Calculated properties

Calculations on Ta3MnRu2 (Cmmm, #65) with r2SCAN yield a mean Bader basin volume (Ta) of 14.0 Å³, a mean Bader basin volume (Mn) of 13.2 Å³ and a mean Bader basin volume (Ru) of 18.2 Å³.

Calculations on Ac2GaAlO6 (Fm-3m, #225) with r2SCAN yield a mean Bader basin volume (Ga) of 6.6 Å³, a mean Bader basin volume (Al) of 3.2 Å³, a mean Bader basin volume (Ac) of 19.1 Å³ and a mean Bader basin volume (O) of 11.8 Å³.

Calculations on Sr6RhPt2 (P-31m, #162) with r2SCAN yield a mean Bader basin volume (Sr) of 27.3 Å³, a mean Bader basin volume (Rh) of 68.8 Å³ and a mean Bader basin volume (Pt) of 48.5 Å³.

With r2SCAN, we obtain for MgPd6Ga5 (Cmmm) a mean Bader basin volume (Mg) of 5.3 Å³, a mean Bader basin volume (Pd) of 18.0 Å³ and a mean Bader basin volume (Ga) of 12.6 Å³.

With r2SCAN, we obtain for LaNiPtZn (R3m, #160) a mean Bader basin volume (La) of 22.3 Å³, a mean Bader basin volume (Ni) of 16.5 Å³, a mean Bader basin volume (Pt) of 24.4 Å³ and a mean Bader basin volume (Zn) of 14.9 Å³.

With r2SCAN, we obtain for IrInGa (Pnma, #62) a mean Bader basin volume (Ir) of 22.0 Å³, a mean Bader basin volume (In) of 16.4 Å³ and a mean Bader basin volume (Ga) of 13.0 Å³.

With r2SCAN+rVV10, we obtain for Ca7Bi3O2 (Cmmm, #65) a mean Bader basin volume (Ca) of 14.9 Å³, a mean Bader basin volume (Bi) of 52.3 Å³ and a mean Bader basin volume (O) of 16.5 Å³.

With r2SCAN, we obtain for La2Pd3AgSi4 (P-4m2) a mean Bader basin volume (La) of 21.0 Å³, a mean Bader basin volume (Pd) of 20.4 Å³, a mean Bader basin volume (Ag) of 18.9 Å³ and a mean Bader basin volume (Si) of 16.2 Å³.

With r2SCAN, we obtain for Y12Ni6Sn (Im-3, #204) a mean Bader basin volume (Y) of 20.1 Å³, a mean Bader basin volume (Ni) of 26.2 Å³ and a mean Bader basin volume (Sn) of 48.2 Å³.

With r2SCAN+rVV10, we obtain for CsErSnI6 (P312, #149) a mean Bader basin volume (Cs) of 41.5 Å³, a mean Bader basin volume (Er) of 16.5 Å³, a mean Bader basin volume (Sn) of 25.1 Å³ and a mean Bader basin volume (I) of 55.2 Å³.

With r2SCAN+rVV10, we obtain for NaYGe2Br8 (P-1, #2) a mean Bader basin volume (Na) of 9.4 Å³, a mean Bader basin volume (Y) of 14.9 Å³, a mean Bader basin volume (Ge) of 18.7 Å³ and a mean Bader basin volume (Br) of 38.2 Å³.

With r2SCAN, we obtain for Mn2NiSb6 (P-31m) a mean Bader basin volume (Mn) of 13.7 Å³, a mean Bader basin volume (Ni) of 15.2 Å³ and a mean Bader basin volume (Sb) of 27.9 Å³.

With r2SCAN, we obtain for BaPr2ZnO5 (I4/mcm) a mean Bader basin volume (Ba) of 22.9 Å³, a mean Bader basin volume (Pr) of 16.4 Å³, a mean Bader basin volume (Zn) of 10.6 Å³ and a mean Bader basin volume (O) of 13.8 Å³.

Calculations on SrPdAg4 (F-43m, #216) with r2SCAN yield a mean Bader basin volume (Sr) of 17.6 Å³, a mean Bader basin volume (Pd) of 24.5 Å³ and a mean Bader basin volume (Ag) of 19.6 Å³.

Calculations on Bi2Cu2ScO4S2 (I4/mmm, #139) with r2SCAN+rVV10 yield a mean Bader basin volume (Bi) of 19.2 Å³, a mean Bader basin volume (Cu) of 11.7 Å³, a mean Bader basin volume (Sc) of 8.6 Å³, a mean Bader basin volume (O) of 12.6 Å³ and a mean Bader basin volume (S) of 22.2 Å³.

Calculations on Ti5Fe4Au (P4/mmm) with r2SCAN yield a mean Bader basin volume (Ti) of 10.3 Å³, a mean Bader basin volume (Fe) of 17.0 Å³ and a mean Bader basin volume (Au) of 22.6 Å³.

Calculations on Zr2Ta3Rh (P6_3/mmc, #194) with r2SCAN yield a mean Bader basin volume (Zr) of 15.8 Å³, a mean Bader basin volume (Ta) of 20.3 Å³ and a mean Bader basin volume (Rh) of 23.2 Å³.

With r2SCAN, we obtain for TaNbRh2 (P4/mmm, #123) a mean Bader basin volume (Ta) of 14.0 Å³, a mean Bader basin volume (Nb) of 13.4 Å³ and a mean Bader basin volume (Rh) of 17.5 Å³.

Calculations on MgV3O(PO4)3 (P2_1, #4) with r2SCAN+U yield a mean Bader basin volume (Mg) of 6.1 Å³, a mean Bader basin volume (V) of 8.4 Å³, a mean Bader basin volume (P) of 2.8 Å³ and a mean Bader basin volume (O) of 15.2 Å³.

Calculations on Rb6CuSi2O8 (P-1, #2) with r2SCAN+U yield a mean Bader basin volume (Rb) of 25.9 Å³, a mean Bader basin volume (Cu) of 13.3 Å³, a mean Bader basin volume (Si) of 2.9 Å³ and a mean Bader basin volume (O) of 18.1 Å³.

With r2SCAN, we obtain for Rh2GaAl (P4/mmm, #123) a mean Bader basin volume (Rh) of 18.7 Å³, a mean Bader basin volume (Ga) of 10.8 Å³ and a mean Bader basin volume (Al) of 5.2 Å³.

Calculations on La3Rh2Ga3 (C2/m, #12) with r2SCAN yield a mean Bader basin volume (La) of 23.6 Å³, a mean Bader basin volume (Rh) of 21.8 Å³ and a mean Bader basin volume (Ga) of 24.8 Å³.

With r2SCAN, we obtain for Mn4Pd4Pt5 (I4/m, #87) a mean Bader basin volume (Mn) of 10.3 Å³, a mean Bader basin volume (Pd) of 15.9 Å³ and a mean Bader basin volume (Pt) of 17.8 Å³.

Calculations on Sc3PtIn3Ge2 (P-62m) with r2SCAN yield a mean Bader basin volume (Sc) of 12.6 Å³, a mean Bader basin volume (Pt) of 25.4 Å³, a mean Bader basin volume (In) of 20.8 Å³ and a mean Bader basin volume (Ge) of 27.3 Å³.